Compound; Space group; Theory; Result
cubic ScWFe4; F-43m; r2SCAN meta-GGA; "mean Bader charge (Sc) 1.53 e; mean Bader charge (W) -0.15 e; mean Bader charge (Fe) -0.35 e"
C12H12Br4CuN2; P-1; r2SCAN+rVV10; "mean Bader charge (N) -1.32 e; mean Bader charge (H) 0.07 e; mean Bader charge (Cu) 0.94 e; mean Bader charge (C) 0.17 e; mean Bader charge (Br) -0.30 e"
hexagonal Ti6CoSn2; P-62m; r2SCAN meta-GGA; "mean Bader charge (Ti) 0.97 e; mean Bader charge (Co) -2.40 e; mean Bader charge (Sn) -1.70 e"
Ag2SnBi; P4/mmm; r2SCAN meta-GGA; "mean Bader charge (Ag) -0.12 e; mean Bader charge (Sn) 0.20 e; mean Bader charge (Bi) 0.05 e"
C16H15NO3; P-1; r2SCAN+rVV10; "mean Bader charge (C) 0.22 e; mean Bader charge (H) 0.05 e; mean Bader charge (O) -1.11 e; mean Bader charge (N) -1.04 e"
trigonal CsTlNpF6; P312; r2SCAN+U; "mean Bader charge (Cs) 0.95 e; mean Bader charge (Tl) 0.89 e; mean Bader charge (Np) 2.77 e; mean Bader charge (F) -0.77 e"
monoclinic CaMg5Pd6; P2/m; r2SCAN meta-GGA; "mean Bader charge (Ca) 1.29 e; mean Bader charge (Mg) 1.57 e; mean Bader charge (Pd) -1.52 e"
rhombohedral Ca6MgNi; R-3m; r2SCAN meta-GGA; "mean Bader charge (Ca) 0.88 e; mean Bader charge (Mg) -2.31 e; mean Bader charge (Ni) -2.99 e"